We ran r²SCAN on IrK₂Cs₂O₄ in C2/m, No. 12 and found that its nearest-neighbour bond length d(Ir–O) is 1.92 Å, its nearest-neighbour bond length d(K–O) is 2.63 Å and its nearest-neighbour bond length d(Cs–O) is 3.00 Å.

When Ni₁₂LaB₆ in Cmc2₁, No. 36 is calculated with r²SCAN, the bare conduction-electron plasma energy Ep is 2.33 eV, the lowest principal unscreened plasma frequency is 1.51 eV, the lowest plasmon energy ħω_pl is 18.07 eV, the LSPR quality factor −ε′/ε″ (λ = 633 nm) is 0.20, the fraction of incident sunlight absorbed by an opaque specimen is 41 % and the fraction of daylight transmitted by a 10-nm-thick film is 27 %.

We ran r²SCAN+rVV10 on YbNaCs₂I₆ in Fm3̄m, No. 225 and found that its partial DOS of Yb 5d states at EF per eV and Yb atom is 0.006, its partial DOS of Yb 4f states at EF per eV and Yb atom is 2.17 and its partial DOS of I 5p states at EF per eV and I atom is 0.68.

When AgMg₄Ca in Pmma, No. 51 is calculated with r²SCAN, the principal EFG component Vzz at the Ca site is 1.42 ×10²¹ V/m², the Ca quadrupolar asymmetry parameter ηQ is 0.52, the magnitude of CQ(Ca) is 1.40 MHz, the highest Ca NQR frequency is 0.292 MHz, the principal EFG component Vzz at the Ag site is 2.10 ×10²¹ V/m² and the Ag quadrupolar asymmetry parameter ηQ is 0.84.

We ran r²SCAN on MoMn4Ga in F-43m and found that its principal EFG component Vzz at the Mo site is -1.38 ×10²¹ V/m², its Mo quadrupolar asymmetry parameter ηQ is 0.00, its magnitude of CQ(Mo) is 0.737 MHz, its highest Mo NQR frequency is 0.221 MHz, its principal EFG component Vzz at the Mn site is -3.70 ×10²¹ V/m² and its Mn quadrupolar asymmetry parameter ηQ is 0.62.

When MnZnLi₄O₆ in C2, No. 5 is calculated with r²SCAN+U shifted to the HSE06 gap, the index of refraction at 589 nm approximately perpendicular to the bc-plane is 2.23, the nb(589 nm) is 2.12 and the refractive index (589 nm, 9° from c) is 2.55.

We ran r²SCAN on RuCsF₅ in C2/c, No. 15 and found that its distance to the convex hull is 40 meV/atom, its E_coh per atom is 3.99 eV per atom and its theoretical density is 4.30 g/cc.

When TiZr₂Pb₃O₉ in Cm, No. 8 is calculated with r²SCAN shifted to the HSE06 gap, the direct-transition absorption onset at α = 1 × 10⁴ cm⁻¹ is 3.98 eV, the calculated absorption edge offset above Eg is 0.04 eV, the direct-transition absorption onset at α = 10 × 10⁴ cm⁻¹ is 4.61 eV, the absorption coefficient at 589 nm from direct transitions is 0.00 per μm and the ideal PCE at 0.5 μm absorber thickness (direct transitions only) is 0.0 %.